First-principles data

| Formula | Space group | Case | Functional | Remark | Result |
|---|---|---|---|---|---|
| Au3Cu | Pmmm | (110) surface, 8.1 Å film | EAM (force field) | - | surface energy σ 1.3 J m⁻² |
| tetragonal Al8 Co1 La2 | P4/mmm | - | r2SCAN meta-GGA | - | unit cell dimension a 4.331 Å; cell parameter along the c axis 11.54 Å |
| tetragonal In5 Sc1 Zr4 | P4/mmm | - | OFR2 | - | average DOS within approximately ±0.4 eV of the Fermi level 0.686 states/eV per atom |
| MgPtPd4 | Cmmm | (010) surface, 11.6 Å film | SOGGA | - | workfunction 5.0 eV |
| cubic Ta1 W1(3 1 1) surface | Fd-3m | 7.7 Å film | HSE06 hybrid DFT | - | calculated energy band gap 0.0 eV |
| Cd5STe4 | R3m | (11-20) surface, 6.8 Å film | r2SCAN meta-GGA | - | surface energy σ 0.3 J m⁻² |
| monoclinic P1 Sb1 Sn1 Sr2(0 1 0) surface | P21/m | 13.2 Å film | DFT (PBEsol) | - | EA 3.5 eV |
| Al5BN3As3 | P3m1 | Si substituting for As (site 3 of 3), 1 in 12 | DFT-LDA | - | average DOS within approximately ±0.4 eV of the Fermi level 0.134 states/eV per atom |
| cubic Ga1 Li1 Si1(1 1 0) surface | F-43m | 22.6 Å film | PET-OMat-S+D3(BJ) (machine-learned potential) | - | surface energy σ 1.1 J m⁻² |
| CoCr2O4 | I41/amd | - | r2SCAN meta-GGA | - | unit cell dimension a 5.885 Å; cell parameter along the c axis 8.326 Å |
| rhombohedral Mg2 S1 Te6 Zn5 | R3m | neutral sulfur antisite on the tellurium site (STe) (site 1 of 6), 42-atom cell | HSE06 hybrid DFT | - | mean radial displacement of the defect's first coordination shell (positive outward) -0.260 Å |
| PdTe5 | P2/m | Mn substituting for Pd, 1 in 4 | DFT (PBEsol) | - | ΔE_sub 0.8 eV |
| orthorhombic Ba3 Ca1 Co2 N2 Na2 | Fmmm | - | r2SCAN meta-GGA | - | average DOS within approximately ±0.4 eV of the Fermi level 0.536 states/eV per atom |
| tetragonal Ag1 Cl6 Cs2 Pb1 | I4/mmm | neutral lead vacancy (VPb), 40-atom cell | HSE06 hybrid DFT | - | average DOS within approximately ±0.4 eV of the Fermi level 0.116 states/eV per atom |
| cubic At1 H4 N1(1 1 0) surface | P-43m | 12.3 Å film | r²SCAN+D3(BJ) | - | EA 2.2 eV |
| La2Bi2O4TeSe | Pm | - | SevenNet-0 (machine-learned potential) | - | speed of sound (shear waves, polycrystal) 1.505 km/s; Debye temperature derived from elastic moduli 179.7 K |
| tetragonal Au1 Pd1 Sn4 | P4/mmm | indium incorporated on the tin sublattice (InSn), 1 in 16 | r2SCAN meta-GGA | - | unit cell dimension a 4.643 Å; cell parameter along the c axis 6.648 Å; average bond length at the dopant site (10 nearest neighbors) 3.107 Å; volume change per atom -0.423 % |
| rhombohedral Ni1 Rh1 Sb2 Ti2(11-20) surface | R3m | 8.4 Å film | DFT-LDA | - | workfunction 4.2 eV |
| tetragonal Cu1 Ni1 Si2 Y1 | I-4m2 | - | DFT (PBEsol) | - | average DOS within approximately ±0.2 eV of the Fermi level 0.384 states/eV per atom |
| tetragonal Ca1 Ga2 Ni2 | I4/mmm | - | MACE-MPA-0 (machine-learned potential) | - | frequency of the lowest Γ-point optical mode (negative values denote imaginary frequencies) 101.1 cm-1 |
| monoclinic Na2 S1 Se3 Sn1 Zn1 | Cm | - | HSE06 hybrid DFT | - | calculated energy band gap 1.4 eV |
| Ag4Cu | Pmmm | (110) surface, 4.5 Å film | r2SCAN meta-GGA | - | workfunction 4.6 eV |
| monoclinic Ga1 In3 S1 Se3 | Pm | ultrathin sheet, 2 layers | r²SCAN+D3(BJ) | - | harmonic mean of the directional hole effective masses 5.203 m_e |
| Mn11Si5 | Pm-3m | As substituting for Si (site 1 of 3), 1 in 10 | r2SCAN meta-GGA | doubtful | average DOS within approximately ±0.4 eV of the Fermi level 0.570 states/eV per atom; spin polarisation near the Fermi level 33.91 %; total magnetic moment per cell 10.95 μB; largest atomic spin magnetic moment 2.862 μB |
| rhombohedral Cd1 Se4 Sn3(10-10) surface | R-3m | 3.6 Å film | r2SCAN meta-GGA | - | IP 4.6 eV |
| triclinic Al6 Co3 Rh1 Ru2 | P1 | gallium incorporated on the cobalt sublattice (GaCo) (site 1 of 3), 1 in 9 | r2SCAN meta-GGA | doubtful: the cells may be in different spin or electronic states, so their differences needn't come from the stated change | ΔE_sub 0.9 eV |
| monoclinic Mo3 Nb2 W2(1 0 0) surface | C2/m | 14.9 Å film | r²SCAN+SOC | - | average DOS within approximately ±0.2 eV of the Fermi level 0.648 states/eV per atom |
| hexagonal AlB2 (aluminium diboride) | P6/mmm | silver incorporated on the aluminum sublattice (AgAl), 1 in 24 | HISS | - | average DOS within approximately ±0.4 eV of the Fermi level 0.103 states/eV per atom |
| orthorhombic Rh1 Ru3(1 0 0) surface | Imm2 | 5.4 Å film | DFT (PBEsol) | - | workfunction 4.7 eV |
| Sr2PtZn7 | C222 | Ni substituting for Zn (site 4 of 5), 1 in 21 | vdW-DF2 | - | average DOS within approximately ±0.4 eV of the Fermi level 0.480 states/eV per atom |
| TiVW | P4/nmm | (100) surface, 10.8 Å film | DFT-LDA | - | average DOS within approximately ±0.2 eV of the Fermi level 1.291 states/eV per atom |
| cubic Zn3 Zr1 | Pm-3m | - | HSEsol | - | average DOS within approximately ±0.4 eV of the Fermi level 0.518 states/eV per atom |